MnFe2Pd3Ni6 [Pmm2] by vdW-DF-C09 => DOS near E$_F$ (about ±0.4 eV) 0.813 states/eV per atom, spin polarisation of the electronic states near the Fermi level -40.02 %, largest local spin magnetic moment μ$_{spin}$ 3.341 μ_B
ordered W$_{0.5}$Mo$_{0.5}$Te$_2$ [P2$_1$/m, no. 11], uniaxial ε_[100] = +3.6%, ε$_⊥$ = 0 by PBE+D3(BJ) (remark: doubtful: the average over energy may be far from the value at the Fermi level itself, and can even change the other way) => DOS near E$_F$ (about ±0.4 eV) 0.376 states/eV per atom
ordered W$_{0.5}$Mo$_{0.5}$Se$_{0.25}$Te$_{1.75}$ [Pm, no. 6], (001) plane strained biaxially by -1% by optB88-vdW => DOS near E$_F$ (about ±0.4 eV) 0.329 states/eV per atom
Mg$_{14}$CuMnO$_{16}$ [P4/mmm, no. 123] by PBEsol => DOS near E$_F$ (about ±0.4 eV) 0.092 states/eV per atom, spin polarisation of the electronic states near the Fermi level 81.79 %, largest local spin magnetic moment μ$_{spin}$ 4.048 μ_B
InAgO [Pma2, no. 28], uniaxial [010] strain of +1.6% by rev-vdW-DF2 => DOS near E$_F$ (about ±0.4 eV) 0.153 states/eV per atom, E(ε) − E(0) 0.317 meV/atom, axial stress under uniaxial loading (tensile positive) 0.365 GPa
PdAu$_2$In$_3$ [Cmmm, no. 65], (100) plane strained biaxially by -2% by r2SCAN (remark: doubtful) => DOS near E$_F$ (about ±0.4 eV) 0.350 states/eV per atom, E(ε) − E(0) 6.089 meV/atom
TaMo$_3$Se$_8$ [P$\bar{6}$m2, no. 187], (0001) plane strained biaxially by +0.8% by PBE (remark: doubtful) => DOS near E$_F$ (about ±0.4 eV) 0.196 states/eV per atom
Pb2HfNbO6 [P4/mmm], P4/mmm order with 33% unlike pairs by revTPSS => DOS near E$_F$ (about ±0.4 eV) 0.334 states/eV per atom
W$_3$NbS$_4$Te$_4$ [P3m1, no. 156] by PBE+D3(BJ) (remark: doubtful) => DOS near E$_F$ (about ±0.4 eV) 0.263 states/eV per atom
Ba3TaTi2O9 [P4/mmm] by r2SCAN (remark: doubtful) => DOS near E$_F$ (about ±0.4 eV) 0.199 states/eV per atom
VTa$_2$NbO$_8$ [Cmmm, no. 65], (010) plane strained biaxially by -3% by rSCAN => DOS near E$_F$ (about ±0.4 eV) 0.333 states/eV per atom, spin polarisation of the electronic states near the Fermi level 39.68 %, largest local spin magnetic moment μ$_{spin}$ 2.072 μ_B
Ta6AlSiC4 [P-6m2] by PW91 => DOS near E$_F$ (about ±0.4 eV) 0.336 states/eV per atom
NbRuN$_2$ [P$\bar{6}$, no. 174], pressure: 3 GPa by PBEsol => DOS near E$_F$ (about ±0.4 eV) 0.622 states/eV per atom
ZrTi$_4$Nb$_3$N$_8$ [R3m, no. 160], pressure: 10 GPa by PBEsol => DOS near E$_F$ (about ±0.4 eV) 0.390 states/eV per atom
GeBi2Ga2Te7 [P3m1] by r2SCAN+rVV10 (remark: doubtful: the average over energy may be far from the value at the Fermi level itself, and can even change the other way) => DOS near E$_F$ (about ±0.4 eV) 0.259 states/eV per atom
La$_2$NiAl$_8$ [P4/mmm, no. 123], +1.12% shear, axes [001] and [110] by PBEsol => DOS near E$_F$ (about ±0.4 eV) 0.397 states/eV per atom
ZrTi$_6$N$_7$ [C2/m, no. 12], +1.6% (001) biaxial strain, out-of-plane dimension fixed by optB88-vdW => DOS near E$_F$ (about ±0.4 eV) 0.442 states/eV per atom
Ti$_3$Mo$_3$Si$_5$ [Cm, no. 8], pressure: 6 GPa by PBEsol => DOS near E$_F$ (about ±0.4 eV) 0.650 states/eV per atom
NbW$_2$MoS$_8$ [Pmm2, no. 25] by GFN1-xTB (tight binding) => DOS near E$_F$ (about ±0.4 eV) 0.298 states/eV per atom, Hill shear modulus 27.23 GPa, aggregate Young's modulus Y (VRH) 70.36 GPa, Poisson's ratio (Voigt–Reuss–Hill average) 0.292
HfZr2VO8 [Amm2] by PBEsol (remark: doubtful: the average over energy may be far from the value at the Fermi level itself, and can even change the other way) => DOS near E$_F$ (about ±0.4 eV) 0.180 states/eV per atom
Sc$_2$CoZn$_4$Pb$_4$ [Pmm2, no. 25] by PBEsol => DOS near E$_F$ (about ±0.4 eV) 0.520 states/eV per atom
MnB$_4$ [Pnnm, no. 58], treated as non-magnetic by PBEsol => DOS near E$_F$ (about ±0.4 eV) 0.342 states/eV per atom
Ti$_4$Co$_7$Ge$_3$Si$_3$ [R3m, no. 160], pressure: 8 GPa by r2SCAN => DOS near E$_F$ (about ±0.4 eV) 0.701 states/eV per atom
WCuAl$_4$ [Cmme, no. 67] by LDA => DOS near E$_F$ (about ±0.4 eV) 0.516 states/eV per atom